Computed values

gallium nitride, Be–P defect pair (Be_Ga–P_N), charge 0, Cs symmetry, local vibrational mode: the 4th highest of 6, in a phonon gap by DFT-r2SCAN → inclination to the c axis of the motion of the beryllium atom in the defect 60 deg